Formula & System & Theory & Remark & Result \\
\hline
a-SiO2 with an OH site density of 4.1 sites/nm² & reaction O-H* + Hf(NEtMe)4 → O-Hf(NEtMe)3* + HNEtMe (Hf(NEtMe)4 = tetrakis(ethylmethylamido)hafnium) at a full inhibitor layer of acetic acid (bound by AcOH + OH* → C2H3O2* + H2O; 3.4 per nm²), less one molecule per cell,, A = 1.45 nm² per cell & r²SCAN+rVV10 & not checked against measurements; from a constrained structure, not a true saddle; one patch of a glass that a learned potential made; the slab has a lower form & transition-state energy relative to the separated reactants -0.85 eV; Ea from the adsorbed state 0.12 eV \\
fluorinated silicate glass (SiOF) containing 7 at.% F (Si36F8O68 cell) & reaction Si-F + NH3 → Si-NH2 + HF of one molecule with one Si-F bond, at one 1.58 Å bond picked for a low transition state, with the attacked Si bonded to F at 1.58, O at 1.60, O at 1.61 and O at 1.62 Å, and the leaving F to Si at 1.58 Å, the 1st of 2 such, at the transition state & r²SCAN+rVV10 & the glass is a bond-switching model; other bonds change too; the highest of 2 saddles & d(Si–F) between the attacked and leaving atoms 2.86 Å; d(Si–N) between the attacked atom and the N from the molecule 1.79 Å; separation between the incoming molecule's N and the transferred H 1.18 Å; d(F_leaving–H_transferred) 1.27 Å \\
a-InGaZnO4 (cooling rate 3 K/ps) & H atom (neighbours Ga at 1.70 Å (which has 4 O), Zn at 1.87 Å (4 O); nearest O at 2.30 and 2.39 Å) at interstitial H (charge -1; as H on metal; nearest metals Ga at 1.7 Å, Zn at 1.9 Å, Ga at 2.4 Å, Ga at 2.6 Å and Ga at 3.2 Å) & HSE06 on r²SCAN geometries & such values missed their lab check, which had only other elements; a learned potential made the glass; usually not the lowest form at this charge & C_Q (e²qQ/h) of ²H 0.041 MHz; η (EFG) 0.69 \\
rocksalt-structured GaN with substitutional Yb at a cation fraction of 25% & zero pressure, one Ga36Yb12N48 SQS & r²SCAN+rVV10 & - & average volume per cation 21.38 Å3 \\
Ru(0001)-p(2×2)-O (θ = 1/4, hcp sites) & surface Ru atom (bonded to 9 Ru, and to Cl of the adsorbate; 1.2 Å below the adsorbate-free surface's top heavy atom) beside intact adsorbed Si(nPr)Cl3, coverage 0.99 × 10¹⁴ cm⁻² & r²SCAN ΔSCF on r²SCAN+rVV10 geometries & its lab check passed, but had no case like this; at best metastable, as a reacted form is lower & Ru 3d5/2 BE (vs. EF, one-point calibration to experiment) 279.58 eV; ΔEB(Ru 3d5/2) relative to the substrate line -0.41 eV; Ru 3d5/2 initial-state shift vs. the substrate line -0.38 eV; relaxation contribution to the Ru 3d5/2 chemical shift with respect to the substrate peak -0.03 eV \\
Si & Ge in an interstitial position, total magnetic moment 1 μB for q = +1 and 0 μB for q = 0, metastable configuration at q = +1 & HISS & one charge is never the lowest (negative U); such values missed their lab check & ΔE_rel at q = +1, initial geometry q = 0 0.28 eV; S (q = +1, from the q = 0 geometry) 24; ħω_eff, charge state q = +1, along the +1/0 configuration coordinate 11 meV; ΔE_rel at q = 0, initial geometry q = +1 0.33 eV; S (q = 0, from the q = +1 geometry) 22; ħω_eff, charge state q = 0, along the +1/0 configuration coordinate 15 meV \\
gas-phase dissociative electron attachment e⁻ + Nb(NtBu)Cl → Nb(NtBu)⁻ + Cl & - & B2GP-PLYP-D3(BJ)//ωB97X-D3(BJ) & not checked against measurements; spin-contaminated & thermochemical reaction threshold ΔE(0 K) 4.04 eV \\
amorphous Si3N4 with 4.3×10¹⁴ cm⁻² NH2 and 4.3×10¹⁴ cm⁻² NH & reaction B2H6 → B2H6* (in which its B-H bond parts), A = 1.16 nm² per cell & r²SCAN+rVV10 & one patch of a glass that a learned potential made; the slab has a lower form & dTS(B–N) of the bond formed in the reaction 2.23 Å; dTS(B–H) of the bond cleaved in the reaction 1.53 Å; lower bound for the imaginary normal-mode frequency of the first-order saddle point 239 cm-1; ΔZPE‡ relative to the separated reactants 0.04 eV \\
a-HfO2 with an OH site density of 6.7 sites/nm² & reaction O-H* + Hf(OtBu)4 → O-Hf(OtBu)3* + tBuOH (Hf(OtBu)4 = tetrakis(tert-butoxo)hafnium) at a full inhibitor layer of aniline (bound by aniline + OH* → C6H6N* + H2O; 4.2 per nm²), surface cell area 1.19 nm², p = 10 Pa & transition-state theory on r²SCAN+rVV10 & not checked against measurements; a surface atom is drawn up, over an unknown barrier; an unconfirmed saddle; one patch of a glass that a learned potential made; with estimated vibrations & log10(k_−1/s⁻¹) for the reverse step at 250 °C 10.4; log10 of the reaction probability per surface collision at 250 °C -25.6 \\
Al in place of one Pd atom in the top plane of the Pd(100) surface & - & RPBE on rescaled rev-vdW-DF2 geometries & the same calculation in rev-vdW-DF2 missed its lab check on pure metals & E_f(Al_Pd) with respect to solid Al and Pd -2.31 eV; segregation energy relative to the equivalent site 3.9 Å below the surface (negative if this site is favored) 0.45 eV \\
Mo(C6H6)(CO)3* dissociation into Mo(CO)3* and C6H6* on O-precovered Mo(110) (11.4 O/nm²) & in-plane cell area 1.75 nm² & harmonic transition-state theory on RPBE//rev-vdW-DF2 & the layer rearranges into a higher form than its reference, and a lower one may exist; the layer has a lower arrangement that the search missed; the surface itself rearranges; only an estimate, as no saddle converged & log₁₀(k_−1/s⁻¹), reverse step, per site with θ = 1 for each reacting adsorbate, T = 300 °C -8.7 \\
aqueous cleavage of the Si-O bond of Si(OH)2-O in the ring Si(OH)2O(Si(OH)2O) (a cluster model of strained SiO2) by water & 3 additional explicit water molecules, pure water, associative mechanism & PBE0-D3(BJ)/SMD//B3LYP-D4 & this method missed its lab check & ΔG(separated reactants → reactant complex) at 25 °C -9.6 kJ mol⁻¹; first transition-state free energy referenced to the reactants at infinite separation (silicon–oxygen bond formation, 25 °C) 10.3 kJ mol⁻¹; free energy of intermediate 1 (adduct) at 25 °C with respect to the separated reactants 3.8 kJ mol⁻¹; ΔG(separated reactants → adduct Int2) at 25 °C 7.2 kJ mol⁻¹; G(product complex) − G(separated reactants) at 25 °C -85.1 kJ mol⁻¹ \\